Simulation summary

Ag5CuSn2 intermetallic in Pm, monoclinic, biaxial ε∥ = +1%, (001) plane / DFT-PBE / longest distance from Ag to its first shell of neighbours 3.094 Å
RhPtPb4 intermetallic in Cmme, orthorhombic, uniaxial [100] strain of +2% / DFT-r2SCAN (remark: doubtful) / density of states within about 0.4 eV of the Fermi level 0.486 states/eV per atom
NbAl2 intermetallic in I4/mmm, tetragonal, 3 GPa / DFT-PBEsol (remark: without LO-TO splitting) / top optical phonon 340 cm⁻¹
Li2VNbO6 (lithium vanadium niobium oxide) in R-3, rhombohedral / DFT-r2SCAN (remark: doubtful) / mean electron mass 0.61 electron masses
24R-carborundum, 4 GPa / DFT-PBE / change in volume -1.799 %
Sn3Si7 in Imm2 / DFT-PBEsol / density 3.841 g/cm³ / mean distance to the nearest neighbour 2.428 Å / lattice constant a 4.069 Å / lattice constant b 20.33 Å / lattice constant c 5.776 Å / mean distance from the Sn site to its 4 nearest neighbours 2.576 Å
Zn3Hg3S5Se in P3m1, trigonal, biaxial ε∥ = -2%, (0001) plane / WC / volume 22.7 Å³ per atom
SnSi4C5 in R3m, +2.25% shear strain between [1-100] and [0001] / GFN1-xTB (tight binding) / mean electron mass 0.67 electron masses